{"formula": "monoclinic hafnia", "sg": "P2₁/c, monoclinic", "case": "missing O atom complexed with substitutional N on the O site, charge +1, on the O site with 3 Hf at 2.04 to 2.14 Å and the O site with 4 Hf at 2.14 to 2.25 Å, atom: O with 4 Hf at 2.02 to 2.29 Å, 4.1 Å from the defect", "xc": "HSE06 ΔSCF on r²SCAN geometries", "remark": "such values missed their lab check", "O 1s core-level shift relative to the same site in the perfect crystal [eV]": 0.60, "ΔE_B(O 1s) relative to the perfect-crystal O site average [eV]": 0.86}
{"formula": "OH-terminated amorphous SiO₂ (4.1 OH nm⁻²)", "case": "O atom (in Cl4HOSi2; bonded to H and Si; donating an H bond to O) of the adsorbed product of the step O-Si(SiCl3)Cl2* + H2O → O-Si(SiCl3)Cl(OH)* + HCl (earlier: Si2Cl6 binds at O-H and loses Cl as HCl; SiCl3 = trichlorosilyl), coverage 0.69 × 10¹⁴ cm⁻²", "xc": "HSE06 ΔSCF on r²SCAN+rVV10 geometries", "remark": "not checked against measurements; one small patch, and a learned potential made the glass; the surface is metastable, as it has a lower form; the product may have lower forms", "XPS chemical shift of O 1s vs. O bonded to 2 H in H₂O(g) [eV]": -1.79}
{"formula": "a-Al₂O₃ on ZnO(11-20)", "case": "O atom (bonded to 1 Al at 1.81 Å and 3 Zn at 2.01 to 2.11 Å; 0.5 Å into the ZnO from the interface) in a stack", "xc": "r²SCAN ΔSCF on HSE06 geometries", "remark": "atoms' shifts narrowly missed their lab check; one small model of the interface", "O 1s core-electron binding energy shift (ΔCEBE), with the ZnO interior average set to zero [eV]": 0.60}
{"formula": "amorphous multicomponent oxide with In, Ga and Zn cations in a mole ratio of 2:2:1", "case": "O atom (neighbours Ga at 1.89 Å (which has 5 O), Zn at 2.01 Å (5 O), In at 2.07 Å (6 O), In at 2.15 Å (6 O)), quenched structure 5, no defects", "xc": "HSE06 ΔSCF on r²SCAN geometries", "remark": "not checked against measurements; a learned potential made the glass", "O 1s core-level shift (CLS) from the mean O binding energy in the pristine film [eV]": 0.39}
{"formula": "bare Cu(111) slab", "case": "O atom (in C8H8O2Ru; bonded to C; one of 2 alike) of reacted tricarbonyl(1,3-cyclohexadiene)ruthenium (split into C8H8O2Ru (on Cu) and CO (on Cu)), coverage 1.14 × 10¹⁴ cm⁻²", "xc": "r²SCAN ΔSCF on r²SCAN+rVV10 geometries", "remark": "not checked against measurements; other products may be lower", "core-level O 1s binding-energy shift (relative to O bonded to C in gaseous Ru(chd)(CO)3, after adding the adsorbate-free surface's work function) [eV]": -2.31, "initial-state part of the O 1s shift (relative to O bonded to C in gaseous Ru(chd)(CO)3, after adding the adsorbate-free surface's work function) [eV]": 0.13, "final-state (screening) part of the O 1s shift (relative to O bonded to C in gaseous Ru(chd)(CO)3, after adding the adsorbate-free surface's work function) [eV]": -2.44}
{"formula": "InGaZnO₄ (IGZO)", "sg": "P2/m, monoclinic", "case": "O self-interstitial complexed with substitutional W on the In site, Ga and Zn ordered in rows, charge +1, on the In site with 6 O at 2.17 to 2.23 Å, atom: O with 1 W at 1.99 Å, 2 In at 2.08 Å and 4 O at 2.29 to 2.39 Å, part of the defect", "xc": "PBEsol ΔSCF on r²SCAN geometries", "remark": "such values missed their lab check", "ΔE_B(O 1s) relative to the perfect-crystal O site average [eV]": -0.05}
{"formula": "amorphous-phase Ga₂O₃", "case": "O atom (neighbours Ga at 1.83 Å (which has 4 O), Ga at 1.85 Å (4 O), Ga at 2.12 Å (5 O); 3.38 Å from the defect) at an O vacancy holding one H (charge -1; as H on metal; the missing O was bonded to 3 Ga; nearest metals Ga at 1.8 Å, Ga at 1.9 Å, Ga at 2.4 Å, Ga at 3.3 Å and Ga at 3.6 Å)", "xc": "r²SCAN ΔSCF", "remark": "not checked against measurements; a learned potential made the glass; metals trap two of the electrons, and in HSE06 such forms are almost never as stable as charge +1; without the cell's charged background, about 0.2 eV higher per unit of positive charge", "O 1s core-level shift (CLS) from the mean O binding energy in the pristine film [eV]": 0.28}
{"formula": "sapphire (aluminum oxide)", "case": "substitutional Bi on the Al site, charge 0, atom: O with 3 Al at 1.80 to 1.93 Å, 1 Bi at 2.15 Å and 1 O at 2.30 Å, 2.1 Å from the defect", "xc": "PBEsol ΔSCF on r²SCAN geometries", "remark": "such values missed their lab check", "E_B(O 1s) − E_B(O 1s, perfect crystal) [eV]": -0.56}
{"formula": "SiO₂ film on the Si(001) substrate in model 2", "case": "O atom (bonded to 2 Si at 1.61 to 1.66 Å with an angle of 148°; 3.4 Å from the defect's centre; 1.3 Å into the amorphous SiO2 from the interface) at a Si dangling bond (backed by three Si, a model of the Pb1 centre) (charge -1; 0.9 Å into the Si from the interface) in a stack", "xc": "r²SCAN ΔSCF on HSE06 geometries", "remark": "atoms' shifts narrowly missed their lab check; one small model of the interface", "O 1s XPS peak shift toward higher binding energy from the average position inside the amorphous SiO₂ before the defect is introduced [eV]": -1.03}
{"formula": "bare NiAl (110) substrate", "case": "O atom (in CO; bonded to C) of reacted COS (split into CO (on Ni) and S (on Al and Ni)), coverage 1.08 × 10¹⁴ cm⁻²", "xc": "r²SCAN ΔSCF on r²SCAN+rVV10 geometries", "remark": "not checked against measurements; other products may be lower", "BE(O 1s) + Φ(adsorbate-free surface) − BE(O 1s, O bonded to C in COS gas) [eV]": -3.22, "initial-state contribution to the O 1s core-level shift relative to O bonded to C in gas-phase COS, with the work function of the adsorbate-free surface added [eV]": 0.19, "O 1s final-state shift (screening part only) vs. C-bonded O in COS(g), after adding the adsorbate-free surface work function [eV]": -3.41}
{"formula": "amorphous In-Ga-Zn oxide (In:Ga:Zn = 2:1:3)", "case": "O atom (neighbours Ga at 1.89 Å (which has 5 O), Zn at 1.96 Å (4 O), Zn at 2.02 Å (4 O)), defect-free, quenched sample 1", "xc": "HSE06 ΔSCF on r²SCAN geometries", "remark": "not checked against measurements; a learned potential made the glass", "O 1s core-level shift (CLS) from the mean O binding energy in the pristine film [eV]": 0.16}
{"formula": "anatase TiO2", "sg": "I41/amd", "case": "F on O's site next to a vacancy of Ti, charge -3, atom: O with 2 Ti at 1.80 to 1.84 Å, 2.0 Å from the defect", "xc": "PBEsol ΔSCF on r²SCAN geometries", "remark": "such values missed their lab check", "E_B(O 1s) − E_B(O 1s, perfect crystal) [eV]": -0.41}
{"formula": "clean (010) face of orthorhombic NiSi (Pnma, shortest axis b)", "case": "O atom (bonded to H and C, and to Ni of the surface) of intact adsorbed EtCOOH, coverage 0.89 × 10¹⁴ cm⁻²", "xc": "RPBE ΔSCF on r²SCAN+rVV10 geometries", "remark": "not checked against measurements; the thin slab distorts; the surface is metastable, as it has a lower form; at best metastable, as a reacted form is lower; a bond of the surface opens", "core-level O 1s binding-energy shift (relative to O bonded to H and C in gaseous EtCOOH, after adding the adsorbate-free surface's work function) [eV]": -3.01}
{"formula": "amorphous In-Ga-O with In:Ga = 3:1", "case": "O atom (neighbours Ga at 1.82 Å (which has 4 O), In at 2.08 Å (5 O), In at 2.13 Å (5 O)), quenched structure 3, no defects", "xc": "HSE06 ΔSCF on r²SCAN geometries", "remark": "not checked against measurements; a learned potential made the glass", "O 1s core-level shift (CLS) from the mean O binding energy in the pristine film [eV]": 0.23}
{"formula": "TiN(001)/a-Al₂O₃/TiN(001) MIM structure with 5.2 added oxygen atoms per nm²", "case": "O atom (bonded to 3 Al at 1.77 to 1.90 Å; 2.4 Å from the defect's centre; 4.1 Å into the amorphous Al2O3 from the electrode's outer plane) at an O vacancy (3.8 Å into the amorphous Al2O3 from the electrode's outer plane) in a stack", "xc": "LAK ΔSCF on r²SCAN geometries", "remark": "atoms' shifts narrowly missed their lab check; one small model of the interface; the stack has a lower, rebuilt form; the shift's zero is unsure by a few tenths of an eV", "O 1s XPS peak shift toward higher binding energy relative to the mean line of defect-free a-Al₂O₃ at 3–5.5 Å from the metal [eV]": 0.91}
{"formula": "bare Mo(110) slab", "case": "O atom (bonded to C, and to 2 Mo of the surface) of intact adsorbed butanal, coverage 0.89 × 10¹⁴ cm⁻²", "xc": "PBEsol ΔSCF on r²SCAN+rVV10 geometries", "remark": "not checked against measurements", "core-level O 1s binding-energy shift (relative to O bonded to C in gaseous butanal, after adding the adsorbate-free surface's work function) [eV]": -2.13}
{"formula": "amorphous multicomponent oxide with In, Ga and Zn cations in a mole ratio of 4:2:3", "case": "O atom (of a hydroxyl; neighbours Ga at 1.90 Å (which has 5 O), Zn at 1.96 Å (4 O); H at 0.981 Å; 0.98 Å from the defect) at interstitial H (charge -1; as a hydroxyl; nearest metals Zn at 2.4 Å, Ga at 2.5 Å, Zn at 3.0 Å, In at 3.2 Å and Ga at 3.3 Å)", "xc": "LAK ΔSCF on r²SCAN geometries", "remark": "a learned potential made the glass; it may ionize in a larger cell; metals trap two of the electrons, and in HSE06 such forms are almost never as stable as charge +1; includes a lasting rearrangement of the glass; without the cell's charged background, about 0.2 eV higher per unit of positive charge", "O 1s core-level shift (CLS) from the mean O binding energy in the pristine film [eV]": 1.60}
{"formula": "SiO₂ over Si₃N₄", "case": "O atom (bonded to 3 Si at 1.69 to 1.75 Å; 4.0 Å from the defect's centre; 0.4 Å into the amorphous SiO2 from the interface) at an O vacancy (charge +2; 2.7 Å into the amorphous SiO2 from the interface) in a stack", "xc": "PBEsol ΔSCF on HSE06 geometries", "remark": "atoms' shifts narrowly missed their lab check; one small model of the interface", "O 1s core-level shift relative to the same atom in the defect-free structure [eV]": 3.12, "initial-state O 1s binding energy shift relative to the same atom in the defect-free structure [eV]": 3.24, "final-state (screening) contribution to the O 1s binding energy shift relative to the same atom in the defect-free structure [eV]": -0.12}
{"formula": "amorphous-phase In₂O₃", "case": "hydroxyl's O at interstitial H (charge -1; with two electrons trapped on metals)", "xc": "r²SCAN ΔSCF", "remark": "a learned potential made the glass; without the cell's charged background, about 0.2 eV higher per unit of positive charge; most sites may ionize in a larger cell; some sites aren't minima in HSE06; most sites include a lasting rearrangement of the glass; most sites are probably less stable than at charge +1", "average O 1s chemical shift from the mean oxygen binding energy in the defect-free film (16 sites) [eV]": 1.31, "O 1s chemical shift with respect to the average O 1s binding energy in the defect-free film, lowest of 16 sites [eV]": 0.92, "XPS binding-energy shift of O 1s from the oxygen average in the defect-free film (highest value among 16 sites) [eV]": 1.76}
{"formula": "wurtzite ZnO", "sg": "P63mc", "case": "Li on Zn's site next to a vacancy of O, charge -1, atom: O with 1 Li at 1.90 Å and 3 Zn at 1.93 to 1.94 Å, 1.9 Å from the defect", "xc": "r²SCAN ΔSCF", "remark": "such values missed their lab check", "E_B(O 1s) − E_B(O 1s, perfect crystal) [eV]": -0.89, "initial-state O 1s binding-energy shift with respect to the pristine crystal [eV]": -1.00, "final-state term of the O 1s CLS (referenced to the defect-free bulk) [eV]": 0.11}
{"formula": "amorphous multicomponent oxide with In, Ga and Zn cations in a mole ratio of 1:3:2", "case": "O atom (of those within 4 Å) whose 1s level changes most at an O vacancy holding one H (charge +1)", "xc": "LAK ΔSCF on r²SCAN geometries", "remark": "not checked against measurements; a learned potential made the glass; without the cell's charged background, about 0.2 eV higher per unit of positive charge", "average O 1s chemical shift from the mean oxygen binding energy in the defect-free film (17 sites) [eV]": 0.41, "O 1s chemical shift with respect to the average O 1s binding energy in the defect-free film, lowest of 17 sites [eV]": -0.57, "XPS binding-energy shift of O 1s from the oxygen average in the defect-free film (highest value among 17 sites) [eV]": 1.15, "relative O 1s binding energy (O mean in the defect-free film set to zero), mean across the 5 sites with 2 Ga + 1 Zn coordination [eV]": 0.15, "mean O 1s core-level binding-energy shift over the 3 sites bonded to 3 Ga (relative to the O mean in the defect-free film) [eV]": 0.67}
{"formula": "orthorhombic-phase (100) Hf₀.₅Zr₀.₅O₂ on top of a-SiO₂", "case": "O atom (bonded to 2 Zr at 2.04 to 2.16 Å and 1 Hf at 2.07 Å; 2.4 Å from the defect's centre; 2.9 Å into the orthorhombic Hf0.5Zr0.5O2 from the interface) at an O vacancy (charge 0; 1.8 Å into the orthorhombic Hf0.5Zr0.5O2 from the interface) in a stack", "xc": "r²SCAN ΔSCF on HSE06 geometries", "remark": "atoms' shifts narrowly missed their lab check; one small model of the interface; the alloy is an ordered stand-in", "O 1s core-level shift relative to the same atom in the defect-free structure [eV]": 0.29}
{"formula": "SiO₂ on the polar planes of SiC (4H polytype)", "case": "O atom (bonded to 2 Si at 1.58 to 1.75 Å with an angle of 155°; 2.3 Å from the defect's centre; 1.6 Å into the amorphous SiO2 from the interface at the C face (000-1) of 4H-SiC) at interstitial H (charge -1; 1.7 Å into the amorphous SiO2 from the interface at the C face (000-1) of 4H-SiC) in a stack", "xc": "PBEsol ΔSCF on HSE06 geometries", "remark": "atoms' shifts narrowly missed their lab check; one small model of the interface; atoms move off their sites", "O 1s XPS peak shift toward higher binding energy from the average position inside the amorphous SiO₂ before the defect is introduced [eV]": -2.06, "initial-state component of the O 1s binding-energy shift, referenced to the average peak position inside the pristine a-SiO₂ [eV]": -1.30, "final-state shift ΔE_FS(O 1s) vs. the mean line inside a-SiO₂ without the defect [eV]": -0.76}
{"formula": "amorphous In-Zn-O with In:Zn = 2:1", "case": "O atom (of a hydroxyl; neighbours In at 2.21 Å (which has 6 O), In at 2.28 Å (6 O); H at 0.967 Å; 0.97 Å from the defect) at an O vacancy holding two H (charge +2; as one H on metal and a hydroxyl; the missing O was bonded to 2 In and 2 Zn; nearest metals In at 2.0 Å, Zn at 2.1 Å, In at 2.7 Å, Zn at 3.3 Å and Zn at 3.4 Å)", "xc": "LAK ΔSCF on r²SCAN geometries", "remark": "a learned potential made the glass; without the cell's charged background, about 0.2 eV higher per unit of positive charge", "O 1s core-level shift (CLS) from the mean O binding energy in the pristine film [eV]": 1.60}
{"formula": "rutile germania", "case": "missing Ge atom complexed with substitutional F on the O site, charge -3, atom: O with 2 Ge at 1.75 to 1.76 Å, 2.0 Å from the defect", "xc": "r²SCAN ΔSCF", "remark": "such values missed their lab check", "E_B(O 1s) − E_B(O 1s, perfect crystal) [eV]": -2.64, "initial-state O 1s binding-energy shift with respect to the pristine crystal [eV]": -2.84, "final-state term of the O 1s CLS (referenced to the defect-free bulk) [eV]": 0.20}
{"formula": "amorphous Ga-Zn-O with Ga:Zn = 1:1", "case": "O atom (neighbours Ga at 1.88 Å (which has 4 O), Ga at 1.92 Å (4 O), Ga at 1.98 Å (4 O); 1.92 Å from the defect) at an O vacancy (charge +2; the missing O was bonded to 2 Ga and 2 Zn; nearest metals Ga at 1.8 Å, Ga at 2.4 Å, Zn at 2.5 Å, Zn at 2.8 Å and Zn at 2.8 Å)", "xc": "LAK ΔSCF on r²SCAN geometries", "remark": "not checked against measurements; a learned potential made the glass; includes a lasting rearrangement of the glass; without the cell's charged background, about 0.2 eV higher per unit of positive charge", "O 1s core-level shift (CLS) from the mean O binding energy in the pristine film [eV]": 1.02}
{"formula": "Al₂O₃ on InGaZn₄O₇ (both amorphous)", "case": "O atom (bonded to 1 H at 0.96 Å, 1 Al at 1.90 Å and 1 In at 2.26 Å; bonded to the added H; 1.2 Å into the amorphous Al2O3 from the interface) at an O vacancy with added 2 H (charge +2; 0.1 Å into the amorphous Al2O3 from the interface) in a stack", "xc": "PBEsol ΔSCF on HSE06 geometries", "remark": "atoms' shifts narrowly missed their lab check; one small model of the interface; includes a wider rearrangement of the stack; atoms move off their sites; includes this model's interface dipole", "O 1s XPS peak shift toward higher binding energy from the average position inside the amorphous InGaZn₄O₇ before the defect is introduced [eV]": 1.82, "initial-state component of the O 1s binding-energy shift, referenced to the average peak position inside the pristine a-InGaZn₄O₇ [eV]": 0.66, "final-state shift ΔE_FS(O 1s) vs. the mean line inside a-InGaZn₄O₇ without the defect [eV]": 1.16}
{"formula": "amorphous HfO2 on monolayer MoS2", "case": "O atom (bonded to 2 Hf at 1.97 to 1.98 Å with an angle of 133°; 2.2 Å into the amorphous HfO2 from the interface) in a stack", "xc": "HSE06 ΔSCF on HSE06+D3(BJ) geometries", "remark": "atoms' shifts narrowly missed their lab check; one small model of the interface", "O 1s CLS vs. mean BE inside a-HfO₂ [eV]": -0.91}
{"formula": "m-phase HfO₂(010) film between TiN(001) contacts", "case": "added O atom (bonded to 2 Hf at 2.02 to 2.10 Å and 1 Ti at 2.07 Å; 2.1 Å into the monoclinic HfO2(010) from the electrode's outer plane) at interstitial O (2.1 Å into the monoclinic HfO2(010) from the electrode's outer plane) in a stack", "xc": "PBEsol ΔSCF on r²SCAN geometries", "remark": "atoms' shifts narrowly missed their lab check; one small model of the interface; the stack has a lower, rebuilt form; includes a wider rearrangement of the stack; atoms move off their sites; the shift's zero is unsure by a few tenths of an eV", "ΔBE(O 1s) vs. the defect-free m-HfO₂(010) mean at 3–5.5 Å from the metal [eV]": -0.72, "O 1s ΔBE, initial-state part (ref. mean line 3–5.5 Å from the metal in defect-free m-HfO₂(010)) [eV]": -0.47, "O 1s ΔBE, final-state part (ref. mean line 3–5.5 Å from the metal in defect-free m-HfO₂(010)) [eV]": -0.25}
{"formula": "2H-MoS2", "sg": "P63/mmc", "case": "F on S's site next to O on S's site, 2H polytype, at the measured lattice, charge +1, atom: O with 3 Mo at 2.04 Å and 1 F at 2.38 Å, part of the defect", "xc": "HSE06 ΔSCF on r²SCAN geometries", "remark": "such values missed their lab check", "O 1s XPS chemical shift vs. O on the S site (q = 0) [eV]": 0.75}
{"formula": "amorphous In-Ga-O with In:Ga = 1:1", "case": "O atom (neighbours Ga at 1.82 Å (which has 4 O), In at 2.10 Å (3 O), In at 2.13 Å (5 O); 2.24 Å from the defect) at an O vacancy holding one H (charge -1; as H on metal; the missing O was bonded to 2 In and 1 Ga; nearest metals Ga at 1.7 Å, In at 2.3 Å, In at 2.4 Å, Ga at 3.1 Å and In at 3.2 Å)", "xc": "r²SCAN ΔSCF", "remark": "not checked against measurements; a learned potential made the glass; metals trap two of the electrons, and in HSE06 such forms are almost never as stable as charge +1; without the cell's charged background, about 0.2 eV higher per unit of positive charge", "O 1s core-level shift (CLS) from the mean O binding energy in the pristine film [eV]": -0.61}
{"formula": "amorphous multicomponent oxide with In, Ga and Zn cations in a mole ratio of 10:1:1", "case": "O atom (neighbours In at 2.08 Å (which has 5 O), In at 2.19 Å (5 O), In at 2.21 Å (5 O), In at 2.27 Å (5 O)), quenched structure 1, no defects", "xc": "r²SCAN ΔSCF", "remark": "not checked against measurements; a learned potential made the glass", "O 1s core-level shift (CLS) from the mean O binding energy in the pristine film [eV]": 0.17}